DFT results

Formula  System  Theory  Result
the first transition state in the aqueous oxidation of the Ge-Si bond of GeH2F-SiH3 (a cluster model of SiGe) by peracetic acid  3 further explicit waters, etchant at 1 mol/L, multistep oxidation; at this point: Si-O forms  ωB97M-V/SMD//B3LYP-D4  Ge-Si Wiberg bond order (bond to the leaving group) 0.93; intrinsic atomic orbital charge on the central Ge 0.68 e; intrinsic atomic orbital charge on the leaving Si 0.51 e
first activated complex in the rupture of the Ge–Si linkage of GeH(OH)2-SiH3 (cluster representing SiGe) by H2O with the participation of NH3 in the aqueous phase  3 further explicit waters, etchant at 1 mol/L, associative path; at this point: Ge-O forms and H transfer  ωB97M-V/SMD//B3LYP-D4  Ge-Si Wiberg bond order (bond to the leaving group) 0.94; intrinsic atomic orbital charge on the central Ge 1.00 e; intrinsic atomic orbital charge on the leaving Si 0.40 e; Ge-O Wiberg bond order (forming bond) 0.32
first transition state in the aqueous oxidation of the Ge-Si bond of Ge(SiH3)3-SiH3 (a cluster model of SiGe) by H2O2 with F⁻  3 further explicit waters, etchant at 1 mol/L, its parts already together, multistep oxidation; at this point: Si-F forms  ωB97M-V/SMD//B3LYP-D4  Ge-Si Wiberg bond order (bond to the leaving group) 0.88; intrinsic atomic orbital charge on the central Ge -0.35 e; intrinsic atomic orbital charge on the leaving Si 0.57 e
first activated complex in the rupture of the Ge–Si linkage of GeH(OH)2-SiH3 (cluster representing SiGe) by H2O with the participation of H3PO4 in the aqueous phase  3 further explicit waters, etchant at 1 mol/L, direct path with no adduct; at this point: Ge-O forms, Ge-Si breaks and H transfer  ωB97M-V/SMD//B3LYP-D4  Ge-Si Wiberg bond order (bond to the leaving group) 0.17; intrinsic atomic orbital charge on the central Ge 1.45 e; intrinsic atomic orbital charge on the leaving Si -0.26 e; Ge-O Wiberg bond order (forming bond) 0.70
second saddle point on the path by which F⁻ cleaves the Ge–Si bond of the SiGe model compound Ge(OH)F2-SiH3 in water  3 further explicit waters, etchant at 1 mol/L, associative path; at this point: Ge-O forms, Ge-Si breaks and H transfer  ωB97M-V/SMD//B3LYP-D4  Ge-Si Wiberg bond order (bond to the leaving group) 0.12; intrinsic atomic orbital charge on the central Ge 1.83 e; intrinsic atomic orbital charge on the leaving Si -0.17 e; Ge-O Wiberg bond order (forming bond) 0.52
TS2 for aqueous Ge–Si hydrolysis of Ge(SiH3)(OH)2-SiH3 (SiGe cluster model) by H2O  4 further explicit waters, in pure water, associative path; at this point: Ge-Si breaks  ωB97M-V/SMD//B3LYP-D4  Ge-Si Wiberg bond order (bond to the leaving group) 0.09; intrinsic atomic orbital charge on the central Ge 1.30 e; intrinsic atomic orbital charge on the leaving Si -0.29 e